Calculated properties

rhombohedral SnSb₃ in R-3m, No. 166 by r2SCAN → unit-cell parameter a 8.617 angstrom, length of lattice vector c 11.46 angstrom, mass density 6.544 g/cc, average nearest-neighbour interatomic distance 2.902 angstrom, minimum Sn–neighbor distance d_min 2.981 angstrom
rhombohedral KTlI₂ in R-3m, No. 166, 6 GPa by HSE06 → calculated band gap 3.49 eV